First-principles data

Palladium replacing silver in AgAu2Sn (P4/mmm) (1 in 8) was studied in TM (remark: doubtful: it includes the strain energy of another functional's geometry), where its substitutional energy equals -0.5 eV.
Lutetium replacing niobium in ζ-diniobium pentoxide (1 in 8) was studied in DFT-LDA (remark: doubtful: it includes the strain energy of another functional's geometry), where its substitutional energy equals 3.4 eV.
Within DFT-LDA, mercury replacing copper (site 1 of 2) in copper selenophosphate (Cu3PSe4) (Pmn2_1) (1 in 12) (remark: doubtful: it includes the strain energy of another functional's geometry) is found to have a substitutional energy of 0.7 eV.
C substituting for N (site 1 of 3) in YScN2 (C2) (1 in 24) was studied in SCAN+rVV10 (remark: doubtful: it includes the strain energy of another functional's geometry), where its substitutional energy equals 4.4 eV.
Within r2SCAN meta-GGA, indium replacing antimony (site 2 of 2) in GST-124 (GeSb2Te4) (R3m) (1 in 8) (remark: doubtful: it includes the strain energy of another functional's geometry) is found to have a substitutional energy of -0.7 eV.
Bismuth replacing silicon in ditantalum silicide (Ta2Si) (I4/mcm) (1 in 8) was studied in DFT (PBEsol), where its substitutional energy equals 4.9 eV.
Bromine replacing boron in hexagonal tantalum diboride (1 in 16) was studied in r2SCAN+SOC, where its substitutional energy equals 8.7 eV.
Within SevenNet-l3i5 (machine-learned potential), Si substituting for Bi in LaYBi2 (R-3m) (1 in 14) is found to have a substitutional energy of 0.6 eV.
Within SevenNet-0 (machine-learned potential), lutetium replacing yttrium (6-fold site) in I12RuY7 (R-3) (1 in 14) is found to have a substitutional energy of 0.4 eV.
Oxygen replacing nitrogen in NSnY2 (P6_3/mmc) (1 in 8) was studied in HSE06 hybrid DFT, where its substitutional energy equals -2.1 eV.
Barium replacing potassium (site 2 of 3) in ordered K1.5Na0.5CuP (Pm) (1 in 12) was studied in DFT-LDA (remark: doubtful: it includes the strain energy of another functional's geometry), where its substitutional energy equals -0.3 eV.
Indium replacing cadmium (site 4 of 7) in Cd7S6Se (P1) (1 in 14) was studied in DFT-LDA (remark: doubtful: it includes the strain energy of another functional's geometry), where its substitutional energy equals 0.7 eV.
Within MACE-MPA-0 (machine-learned potential), selenium replacing chlorine (site 2 of 2) in ordered CsCl0.75Br0.25 (Cmmm) (1 in 12) is found to have a substitutional energy of 2.5 eV.
Tellurium replacing phosphorus in Al4N3P (P3m1) (1 in 4) was studied in DFT (PBEsol), where its substitutional energy equals 1.8 eV.
Phosphorus replacing sulfur (4-fold site) in S4Sc3 (P-1) (1 in 16) was studied in rVV10 (remark: doubtful: it includes the strain energy of another functional's geometry), where its substitutional energy equals 1.8 eV.
Magnesium replacing platinum (site 2 of 2) in FePt3 (P4/mmm) (1 in 24) was studied in DFT (PBEsol), where its substitutional energy equals -0.9 eV.
Bismuth replacing tin in FrSnTe3 (P-1) (1 in 6) was studied in r2SCAN+D3(BJ), where its substitutional energy equals 0.8 eV.
Ti substituting for Sc in ScHfIr2 (P4/mmm) (1 in 8) was studied in PET-OMat-S (machine-learned potential), where its substitutional energy equals 0.7 eV.
Within DFT-LDA, fluorine replacing oxygen (site 2 of 2) in Cr2O6SnZn (R3) (1 in 24) (remark: doubtful: it includes the strain energy of another functional's geometry) is found to have a substitutional energy of 0.9 eV.
Within BEEF-vdW, cadmium replacing magnesium in Ge4Ir3La2Mg (P-4m2) (1 in 4) (remark: doubtful: it includes the strain energy of another functional's geometry) is found to have a substitutional energy of 0.7 eV.
Antimony replacing phosphorus (3-fold site) in Ca3Cu2P4Zn2 (P-3m1) (1 in 12) was studied in SevenNet-0 (machine-learned potential), where its substitutional energy equals 1.1 eV.
Bromine replacing sulfur in tolovkite (IrSSb) (P2_13) (1 in 8) was studied in SevenNet-0 (machine-learned potential), where its substitutional energy equals 1.1 eV.
Se substituting for Sb in famatinite Cu3SbS4 (I-42m) (1 in 4) was studied in HSE06 hybrid DFT (remark: doubtful: it includes the strain energy of another functional's geometry), where its substitutional energy equals 2.5 eV.
Within HSE06 hybrid DFT, S substituting for F (site 1 of 2) in Fr2KCdF6 (I4/m) (1 in 18) (remark: doubtful: it includes the strain energy of another functional's geometry) is found to have a substitutional energy of 3.6 eV.
Hafnium replacing zirconium in SnTiZr2 (P4/mmm) (1 in 16) was studied in PET-OMAD-S (machine-learned potential), where its substitutional energy equals 0.2 eV.
Indium replacing gallium in GaSc2Zn (P4/mmm) (1 in 8) was studied in r2SCAN+SOC (remark: doubtful: it includes the strain energy of another functional's geometry), where its substitutional energy equals 0.4 eV.
Within SevenNet-l3i5 (machine-learned potential), sulfur replacing oxygen (next to 4 Ca) in Ca2O7Ru2 (I4_1/amd) (1 in 28) is found to have a substitutional energy of 3.3 eV.
Zinc replacing nickel in barium nickel trioxide (BaNiO3) (P6_3mc) (1 in 6) was studied in HSE06 hybrid DFT (remark: doubtful: it includes the strain energy of another functional's geometry), where its substitutional energy equals 2.7 eV.
Barium replacing rubidium in ordered Rb0.5Na0.5MgP (P4mm) (1 in 8) was studied in SOGGA (remark: doubtful: it includes the strain energy of another functional's geometry), where its substitutional energy equals -0.4 eV.
Phosphorus replacing antimony (site 2 of 3) in SbTe (P-3m1) (1 in 24) was studied in PET-OMat-S (machine-learned potential) (remark: doubtful: it includes the strain energy of another functional's geometry), where its substitutional energy equals 0.8 eV.
Within MACE-MPA-0 (machine-learned potential), Ni substituting for Pt in Ir3Pt (C2/m) (1 in 9) is found to have a substitutional energy of -0.2 eV.
Neodymium replacing lanthanum in rhombohedral lanthanum gallium oxide (R-3c) (1 in 6) was studied in r2SCAN meta-GGA, where its substitutional energy equals 0.3 eV.